First-principles data

Compound; Symmetry; Case; Functional; N↑ − N↓ summed over all Hf atoms [electrons]; N↑ − N↓ summed over all O atoms [electrons]; N↑ − N↓ summed over all Ru atoms [electrons]
monoclinic HfO2; P21/c; interstitial Ru, charge +1, spin 1/2, about Ci symmetry; DFT-HSE06; -0.01; 0.15; 0.86